DFT results

Q: What does DFT-r2SCAN give for Ag2(HF)2(HF2)F2 (C2/c)?
A: The electrons per atom (filled shells, Ag 4d) is 9.6, the band centre from the valence band top (filled shells, Ag 4d) is -1.72 eV, the electrons per atom (filled shells, H 1s) is 0.3, the band centre from the valence band top (filled shells, H 1s) is -7.73 eV, the electrons per atom (filled shells, F 2p) is 5.6 and the band centre from the valence band top (filled shells, F 2p) is -4.08 eV.

Q: What does r²SCAN+rVV10 give for K5PaS5 (C2/m)?
A: The electron mass (along b) is 28 m_e.

Q: What does r²SCAN+rVV10 shifted to the HSE06 gap give for TlPbNdBr6 (P-31c, no. 163)?
A: The refractive index at 589 nm (across c) is 2.09 and the refractive index at 589 nm (along c) is 2.04.

Task: estimate the DFT-r2SCAN result for ZrTi2N4 (Cmcm).
Answer: elastic constant (C11) 640 GPa, elastic constant (C12) 105 GPa, elastic constant (C13) 132 GPa, elastic constant (C22) 480 GPa, elastic constant (C23) 175 GPa and elastic constant (C33) 408 GPa